First-principles data

crystal  symmetry  functional  remark  DOS within ~0.4 eV of E$_{F}$ [states/eV per atom]
KLiAgF$_{6}$ (potassium lithium silver fluoride)  P-31c  DFT (LDA)  doubtful: the average over energy may be far from the value at the Fermi level itself, and can even change the other way  0.606